Calculated properties

Crystal, Symmetry, Case, Method, Result
BaPd2Si2, Cmcm, "(110) surface, ending in 2 Si over BaPd2", DFT (r2SCAN), azimuthally averaged tensile surface stress 1.0 N/m
NaMg(SO4)F, C2/c, "(130) surface, ending in 2 O over OF, from the bulk band edges", DFT (r2SCAN), VBM depth below vacuum 7.8 eV